| Crystal | System | Method | Remark | Result |
|---|---|---|---|---|
| amorphous InGaZnO4 generated with a cooling rate of 270 K/ps | O atom (bonded to 2 In and 2 Zn at 1.97 to 2.16 Å), defect-free, quenched sample 4 | LAK on r²SCAN geometries | such values missed their lab check; a learned potential made the glass | C_Q (e²qQ/h) of ¹⁷O -1.77 MHz |
| amorphous InZnO_x (In/Zn = 5/1) | O atom (bonded to 3 In at 1.99 to 2.11 Å), defect-free, quenched sample 2 | HSE06 on r²SCAN geometries | such values missed their lab check; a learned potential made the glass | C_Q (e²qQ/h) of ¹⁷O 5.00 MHz |
| amorphous indium gallium zinc oxide with an atomic ratio of In:Ga:Zn = 4:1:1 | O atom (bonded to 3 In and 1 Zn; 3.44 Å from the defect) at interstitial H (charge -1; as a hydroxyl; nearest metals In at 2.5 Å, Zn at 2.6 Å, In at 2.7 Å, In at 2.7 Å and In at 3.0 Å) | LAK on r²SCAN geometries | such values missed their lab check; a learned potential made the glass; it may ionize in a larger cell; metals trap two of the electrons, and in HSE06 such forms are almost never as stable as charge +1 | C_Q (e²qQ/h) of ¹⁷O 2.51 MHz |
| amorphous indium gallium zinc oxide with an atomic ratio of In:Ga:Zn = 3:1:1 | O atom (bonded to 3 In and 1 Zn; 2.96 Å from the defect) at an O vacancy (charge +2; the missing O was bonded to 2 In and 1 Zn; nearest metals In at 2.6 Å, In at 2.6 Å, Zn at 2.9 Å, Ga at 3.1 Å and In at 3.5 Å) | HSE06 on r²SCAN geometries | such values missed their lab check; a learned potential made the glass; includes a lasting rearrangement of the glass | C_Q (e²qQ/h) of ¹⁷O -3.21 MHz |
| amorphous indium gallium zinc oxide with an atomic ratio of In:Ga:Zn = 1:1:2 | O atom (of a hydroxyl; neighbours Zn at 1.97 Å (which has 4 O), In at 2.13 Å (6 O); H at 0.986 Å; 0.99 Å from the defect) at interstitial H (charge +1; as a hydroxyl; nearest metals Zn at 2.6 Å, In at 2.6 Å, In at 2.8 Å, Zn at 2.8 Å and Ga at 3.0 Å) | HSE06 on r²SCAN geometries | such values missed their lab check; a learned potential made the glass | C_Q (e²qQ/h) of ¹⁷O 6.80 MHz; quadrupolar asymmetry parameter η_Q 0.56 |
| amorphous indium gallium zinc oxide with an atomic ratio of In:Ga:Zn = 4:2:3 | O atom (bonded to 1 In and 2 Ga; 2.85 Å from the defect) at interstitial H (charge -1; as a hydroxyl; nearest metals Zn at 2.3 Å, Ga at 2.5 Å, Zn at 2.6 Å, In at 2.8 Å and Zn at 2.9 Å) | HSE06 on r²SCAN geometries | such values missed their lab check; a learned potential made the glass; it may ionize in a larger cell; metals trap two of the electrons, and in HSE06 such forms are almost never as stable as charge +1; includes a lasting rearrangement of the glass | C_Q (e²qQ/h) of ¹⁷O 6.24 MHz |
| amorphous indium gallium zinc oxide with an atomic ratio of In:Ga:Zn = 10:1:1 | O atom (bonded to 4 In; 3.11 Å from the defect) at an O vacancy (charge 0; the missing O was bonded to 4 In; nearest metals In at 1.7 Å, In at 2.3 Å, In at 2.6 Å, In at 2.7 Å and Ga at 3.4 Å) | LAK on r²SCAN geometries | such values missed their lab check; a learned potential made the glass; it may ionize in a larger cell | C_Q (e²qQ/h) of ¹⁷O 3.14 MHz |
| amorphous Ga-Zn oxide (Ga:Zn = 1:2) | O atom (bonded to 1 Ga and 2 Zn at 1.78 to 1.96 Å), defect-free, quenched sample 2 | r²SCAN with semicore states | such values missed their lab check; a learned potential made the glass | C_Q (e²qQ/h) of ¹⁷O 5.51 MHz |
| amorphous indium gallium zinc oxide with an atomic ratio of In:Ga:Zn = 2:1:1 | O atom (bonded to 2 In, 1 Ga and 1 Zn; 3.66 Å from the defect) at an O vacancy holding two H (charge +2; as one H on metal and a hydroxyl; the missing O was bonded to 3 In and 1 Zn; nearest metals Zn at 1.8 Å, In at 2.1 Å, In at 2.4 Å, In at 2.4 Å and Ga at 3.8 Å) | LAK on r²SCAN geometries | such values missed their lab check; a learned potential made the glass | C_Q (e²qQ/h) of ¹⁷O 1.07 MHz |
| amorphous InGaO_x (In/Ga = 1/2) | O atom (neighbours Ga at 1.89 Å (which has 5 O), Ga at 2.07 Å (5 O), In at 2.09 Å (5 O), In at 2.22 Å (6 O); 3.97 Å from the defect) at an O vacancy (charge +2; the missing O was bonded to 2 In and 1 Ga; nearest metals Ga at 2.1 Å, In at 2.4 Å, In at 2.7 Å, Ga at 3.0 Å and Ga at 3.4 Å) | r2SCAN | such values missed their lab check; a learned potential made the glass | C_Q (e²qQ/h) of ¹⁷O 1.92 MHz; quadrupolar asymmetry parameter η_Q 0.51 |
| amorphous indium gallium zinc oxide with an atomic ratio of In:Ga:Zn = 2:2:1 | O atom (bonded to 2 Ga and 1 Zn at 1.85 to 1.94 Å), defect-free, quenched sample 8 | LAK on r²SCAN geometries | such values missed their lab check; a learned potential made the glass | C_Q (e²qQ/h) of ¹⁷O 5.79 MHz |
| amorphous In-Ga oxide (In:Ga = 1:1) | O atom (bonded to 4 In at 2.10 to 2.25 Å), defect-free, quenched sample 1 | r²SCAN with semicore states | such values missed their lab check; a learned potential made the glass | C_Q (e²qQ/h) of ¹⁷O -1.93 MHz |
| amorphous InZnO_x (In/Zn = 2/1) | O atom (of a hydroxyl; neighbours Zn at 2.14 Å (which has 5 O), In at 2.17 Å (6 O), In at 2.22 Å (6 O); H at 0.980 Å; 0.98 Å from the defect) at interstitial H (charge +1; as a hydroxyl; nearest metals In at 2.6 Å, In at 2.6 Å, Zn at 2.7 Å, Zn at 2.8 Å and Zn at 3.0 Å) | LAK on r²SCAN geometries | such values missed their lab check; a learned potential made the glass; includes a lasting rearrangement of the glass | C_Q (e²qQ/h) of ¹⁷O -5.67 MHz; quadrupolar asymmetry parameter η_Q 0.53 |
| amorphous indium gallium zinc oxide with an atomic ratio of In:Ga:Zn = 1:3:2 | O atom (bonded to 1 In, 1 Ga and 1 Zn at 1.83 to 2.19 Å), defect-free, quenched sample 4 | r²SCAN with semicore states | such values missed their lab check; a learned potential made the glass | C_Q (e²qQ/h) of ¹⁷O 4.52 MHz |